Compound  Symmetry  Case  Functional  Remark  Result
Fe₂PdCo₆ intermetallic  C2/m  -  hybrid DFT (HSE06)  doubtful: it includes the strain energy of another functional's geometry  E_f -0.1 eV/atom
SrBaGeS₄  P2₁/m  -  DFT (r2SCAN)  -  cell parameter a 6.785 Å; lattice parameter b 6.789 Å; unit-cell edge length c 8.580 Å; ρ_calc 3.768 g/cm3; average nearest-neighbor distance ⟨d_NN⟩ 2.461 Å; lattice angle β of the conventional cell 108.3 degrees
Hf₄O₃N₂  C2/m  -  DFT (r2SCAN)  -  electronic density of states near the Fermi level (within about 0.4 eV) 0.219 states/eV per atom; mixing enthalpy with respect to I4/m Hf₄O₅ and I4/m Hf₄N₅ -119.0 meV atom⁻¹
TiZrSi₂O₈  Cm  Ta_Ti defect, substituted fraction x = 1/4  DFT (r2SCAN)  -  total magnetic moment per cell 1 μ_B; max. atomic spin moment m_s 0.481 μ_B
hafnium platinum selenide Hf₃PtSe₈  C2/m  neutral V_Se defect (site 3 of 4), 36-atom supercell, referenced to the pure elements  HSE06+D3(BJ)  doubtful: it includes the strain energy of another functional's geometry  E_f 3.7 eV
RuIr₂Co₂ intermetallic  -  thin film exposing the (0001) face, slab thickness of about 10 Å, indexed in the ordered cell, Ir atoms nearest the surface replaced with Ag  BEEF-vdW  -  workfunction 4.8 eV
ScCu₄ZnAl₂ intermetallic  P4/mmm  Sn_Al defect (8-fold site), substituted fraction x = 1/8  DFT (PBEsol)  -  electronic density of states near the Fermi level (within about 0.4 eV) 0.377 states/eV per atom
Mg₃CaGe₈O₂₀  Pm  -  DFT (r2SCAN)  doubtful  direction-averaged hole mass m_h (harmonic mean) 2.631 mₑ
GaAlSb2  Pca21  (110) surface, 10.6 Å film  TPSS  doubtful: it includes the strain energy of another functional's geometry  surface formation energy 0.6 J m⁻²
RbSO₂H  C2/m  -  hybrid DFT (HSE06)  -  cell parameter a 10.46 Å; lattice parameter b 6.006 Å; unit-cell edge length c 12.10 Å
barium lanthanum oxide Ba₃LaO₄  C2/m  -  vdW-DF-cx  -  electronic density of states near the Fermi level (within about 0.2 eV) 0.218 states/eV per atom
V₂FePt₃ intermetallic  Cmmm  (0 1 0) surface plane, 5.7 Å thin film  hybrid DFT (HSE06)  not the ground state  electronic density of states near the Fermi level (within about 0.2 eV) 0.399 states/eV per atom; spin polarization P close to the Fermi level -2.26 %; max. atomic spin moment m_s 3.428 μ_B
magnesium yttrium copper phosphide MgYCuP₂  P3m1  (112̄0) surface plane, 4.0 Å thin film  hybrid DFT (HSE06)  -  VBM depth below vacuum 4.6 eV
magnesium scandium indium sulfide MgScInS₄  Imma  Cr_Sc defect, substituted fraction x = 1/4  OFR2  -  total magnetic moment per cell 2.999 μ_B; max. atomic spin moment m_s 2.907 μ_B
titanium tantalum antimonide Ti₂TaSb  P4/mmm  -  SevenNet-0 (machine-learned potential)  -  modulus of rigidity (Hill average) 26.43 GPa; modulus of elasticity (Hill average) 74.02 GPa; C11 153.2 GPa; C12 106.6 GPa; C13 107.0 GPa; C33 164.7 GPa
Cd2SnO4  Pbam  Zn substituting for Sn, 1 in 4  hybrid DFT (HSE06)  -  computed largest E_g near the Fermi energy 0.942 eV; computed energy gap between occupied and unoccupied states 0.170 eV; total magnetic moment per cell 2 μ_B; max. atomic spin moment m_s 0.287 μ_B
magnesium titanium nitride MgTi₅N₆  C2/m  -  DFT (r2SCAN)  -  electronic density of states near the Fermi level (within about 0.4 eV) 0.319 states/eV per atom
Hf₆CN₂  P3̄1m  -  vdW-DF3-opt2  -  electronic density of states near the Fermi level (within about 0.2 eV) 0.872 states/eV per atom
Nb₂NiS₄Se₂  -  Te_S defect (next to 3 Nb) in a sheet, substituted fraction x = 1/12  HISS  doubtful  workfunction 5.5 eV
Zr3TiSe8  R-3m  -  r²SCAN+D3(BJ)  -  volume per atom 25 Å³/atom
Au₂Ag₇Ga₂ intermetallic  C2/m  -  hybrid DFT (HSE06)  -  electronic density of states near the Fermi level (within about 0.4 eV) 0.227 states/eV per atom
manganese chromium iron oxide Mn₂Cr₃FeO₈  R3̄m  neutral Fe_Cr defect, 28-atom supercell, referenced to the pure elements  hybrid DFT (HSE06)  doubtful: it includes the strain energy of another functional's geometry  E_f 1.7 eV
Ta₅Mo intermetallic  P4/mmm  (1 1 0) surface plane, 9.2 Å thin film  DFT (PBEsol)  -  electronic density of states near the Fermi level (within about 0.2 eV) 1.089 states/eV per atom
ThPo₂Br₂  C2/m  (1 1 0) surface plane, 11.8 Å thin film  DFT (r2SCAN)  doubtful  electronic density of states near the Fermi level (within about 0.2 eV) 0.285 states/eV per atom
SrPtCuZn intermetallic  R3m  Ag_Zn defect, substituted fraction x = 1/8  DFT (r2SCAN)  -  cell parameter a 4.367 Å; unit-cell edge length c 15.67 Å; average bond length at the dopant site (6 nearest neighbors) 2.620 Å; per-atom volume change ΔV/V_0 0.663 %
PtAgBi2  P-3m1  -  DFT (PBEsol)  -  C13 61.90 GPa; C33 138.1 GPa; C44 29.02 GPa; Poisson's ratio (Voigt–Reuss–Hill average) 0.372; polycrystalline longitudinal sound velocity 3.088 km s⁻¹; polycrystalline shear wave velocity 1.392 km s⁻¹
tin zirconium chloride SnZrCl₆  R3̄  Sb_Sn defect, substituted fraction x = 1/4  LAK  doubtful: it includes the strain energy of another functional's geometry  ΔE_sub 2.2 eV
nickel tin selenide Ni₆SnSe₂  I4mm  (1 0 0) surface plane, 7.3 Å thin film  r²SCAN+rVV10  -  electronic density of states near the Fermi level (within about 0.2 eV) 0.765 states/eV per atom
RbInS2  R-3m  -  hybrid DFT (HSE06)  -  average electron effective mass 0.22 mₑ
Ca3ZnMnO6  R-3c  Cu substituting for Zn, 1 in 4  hybrid DFT (HSE06)  not the ground state  computed largest E_g near the Fermi energy 3.675 eV; computed energy gap between occupied and unoccupied states 3.675 eV; total magnetic moment per cell 13 μ_B; max. atomic spin moment m_s 2.922 μ_B
LaTlInBiSe4  P2/m  -  DFT (PBEsol)  -  compression modulus 40 GPa
cadmium mercury zinc sulfide CdHg₂Zn₅S₈  P3m1  Se_S defect (site 5 of 8), substituted fraction x = 1/24  MACE-MPA-0 (machine-learned potential)  -  ΔE_sub 0.1 eV